Calculated properties

When ZnCdO2 in P-4m2 is calculated with SCAN (remark: doubtful: it includes the strain energy of another functional's geometry), the mixing energy relative to ZnO and CdO in the F-43m structure is 20.24 meV/atom. When Zn3CdO4 in No. 215 is calculated with r2SCAN (remark: doubtful: it includes the strain energy of another functional's geometry), the mixing energy relative to ZnO and CdO in the F-43m structure is 24.56 meV/atom.